Simulation summary

| compound | symmetry | system | experimental value | functional | remark | result |
|---|---|---|---|---|---|---|
| cubic CdNZr3 | Pm-3m | (100)-oriented surface | - | DFT-r2SCAN | - | γ_surf 1.7 J m⁻² |
| Sr3NiZn2 | Pnma | (101) surface, no spin | - | r2SCAN+rVV10 | - | γ_surf 0.6 J m⁻² |
| rhombohedral Ca2Ni3Rh | R-3m | - | - | r2SCAN+rVV10 | - | highest magnetic moment on any atom 0.13 μ_B; μ_0M_s 0.04 T; unsigned degree of spin polarisation at E_F 17 % |
| 1T-zirconium(IV) sulfide | - | (0001)-oriented surface, slab: large | - | the study of adsorption in HSE06+D4 (starting from r2SCAN's structures) | - | energy change on nitrogen adsorption using the HSE06 hybrid functional with Grimme's D4 dispersion 1.71 eV |
| Ca2MgTeO6 | P21/c | (101) surface | - | r2SCAN+rVV10 | - | γ_surf 1.7 J m⁻² |
| Na2MgGeO4 | Pc | - | - | DFT-r2SCAN | - | net magnetization 0.0 μB per atom |
| Ge5Se6 | C2/m | - | - | DFT-r2SCAN | - | mean atomic volume 23 Å3/atom |
| orthorhombic GaSc | Cmcm | - | - | DFT-PBEsol | - | volumetric mass density 4.91 g/cm³; energy relative to competing phases -14 meV per atom; DOS at the Fermi level 0.90 per eV per atom |
| CaMgNi4 | F-43m | (100) surface | - | DFT-r2SCAN | - | γ_surf 1.6 J m⁻² |
| Y2Rh3Sn5 | Cmc21 | - | - | r2SCAN+rVV10 | - | formation enthalpy -0.8 eV/atom |
| hexagonal N2PtTi3 | P63/mmc | (10-10)-oriented surface | - | DFT-r2SCAN | - | E_ad of O using r²SCAN -2.019 eV |
| tetragonal GaNdSb2 | I-42d | - | - | r2SCAN+rVV10 | - | formation energy E_f of the most favorable swap defect between two different elements 0.85 eV |
| C2GaTi3 MAX phase | - | - | - | DFT-PBEsol | - | G 134 GPa; Young's modulus 320 GPa |
| cubic SrVO3 | Pm-3m | - | - | DFT-r2SCAN | - | volumetric mass density 5.47 g/cm³; energy relative to competing phases -15 meV per atom; atomization energy per atom 6.04 eV/atom; DOS at the Fermi level 0.27 per eV per atom |
| Sc2Co5GaB2 | P4/mbm | - | - | DFT-PBEsol | - | G 110 GPa; Young's modulus 280 GPa |
| hexagonal O26Si4Sr3Ta6 | P-62m | - | - | r2SCAN, harmonic | - | softest optical mode frequency at the Γ point (r2SCAN, negative for an unstable mode) 44 cm-1; highest q = 0 phonon frequency from the analytic part of the r2SCAN dynamical matrix 1158 cm-1; min. cell-doubling phonon freq. (r2SCAN, imaginary as negative) 35 cm-1; max. imag. phonon freq. (r2SCAN, listed as negative, 0 if none) 0 cm-1; highest frequency in the r²SCAN phonon dispersion 1200 cm-1; average phonon frequency (r2SCAN) 406 cm-1 |
| orthorhombic BaCu2Se2 | - | (210)-oriented surface | - | DFT-r2SCAN | - | γ_surf 0.5 J m⁻² |
| Ti2MoIr | Fm-3m | (211) surface | - | DFT-r2SCAN | - | γ_surf 2.9 J m⁻² |
| CrOF | Pmmn | start: r²SCAN | - | G0W0 from r2SCAN | - | G₀W₀(r²SCAN) bandgap 3.75 eV; minimum spin-conserving direct band gap (r2SCAN+G0W0) 3.75 eV; CBM spin splitting (G0W0, r²SCAN starting point) 0.00 eV; energy separation between the spin-up and spin-down valence band maxima in single-shot GW starting from r2SCAN 0.00 eV |
| monoclinic Al2O5V | C2/c | neutral Al vacancy | - | DFT-r2SCAN | - | vacancy-induced change in total magnetic moment 1 μ_B |
| orthorhombic O3Rb4Sn | Pbca | Rb vacancy | - | the study of a defect (r2SCAN+rVV10, against HSE06's band edges, with one trapped carrier's self-interaction removed) | - | mid-gap defect formation energy in the most favourable chemical-potential limit 0.50 eV |
| ErCrO3 | Pnma | - | - | r2SCAN+U+rVV10 | - | minimum energy separation to the next conduction band for states near the CBM 0.00 eV; minimum directional electron effective mass 1.20 m_e; largest principal value of the conduction-band effective mass tensor 1.76 m_e; energy separation between the CBM and the opposite-spin conduction band edge 0.00 eV; energy of the next band above the CBM at the same k-point, relative to the CBM 0.04 eV; minimum splitting between the top two valence bands near the VBM 0.00 eV |
| Y3Au4Ga4 | Immm | - | - | DFT-r2SCAN | - | elongation of the crystal's equilibrium form 1.06; flatness of the Wulff polyhedron 1.194; mean surface energy of the equilibrium morphology 1.11 J m⁻²; formation energy of a 5 nm nanoparticle -0.593 eV/atom; Wadell sphericity of the Wulff polyhedron 0.93 |
| trigonal CuS4Ta2 | P3m1 | - | - | DFT-r2SCAN | - | formation enthalpy -1.1 eV/atom |
| Ba2Nb15O32 | R-3 | (01-18) surface | - | DFT-r2SCAN | perhaps lowered by a distortion | γ_surf 1.2 J m⁻² |
| monoclinic Ga15Ge4RhSb8Te4 | Cm | - | - | r2SCAN+rVV10 | - | mean atomic volume 27 Å3/atom |
| hexagonal Al5Mo | P6322 | - | - | DFT-r2SCAN | - | net magnetization 0.0 μB per atom |
| monoclinic Ca3O6Ru | P21/c | - | - | DFT-r2SCAN | - | highest magnetic moment on any atom 1.11 μ_B; μ_0M_s 0.18 T; unsigned degree of spin polarisation at E_F 100 %; magnetic energy difference ΔE = E_other − E_FM (lowest-energy other order) 5 meV per magnetic atom |
| K2S3 | Cmc21 | - | - | r2SCAN+rVV10 | - | G 12 GPa; Young's modulus 31 GPa |
| 2H-niobium(IV) selenide | - | - | bulk modulus = 41 GPa | r2SCAN+rVV10 | - | K_0 45 GPa |
| tetragonal In2Mg3Sc3 | P4/mmm | - | - | r2SCAN+rVV10 | the magnetic order is undecided | net magnetization 0.0 μB per atom |
| LaPt4Zn6 | P-6m2 | - | - | DFT-r2SCAN | - | mean atomic volume 17 Å3/atom |